DFT results

At the r²SCAN level, cubic ZrN [Fm-3m, #225] ((110)[001] shear loading, all other σij = 0) (remark: past the first instability in r2SCAN) shows a minimum Zr–N distance at maximum stress among atoms that are neighbors in the unstrained crystal of 2.24 Å and a longest Zr-N distance at maximum stress among pairs that are neighbours in the undeformed lattice of 2.44 Å.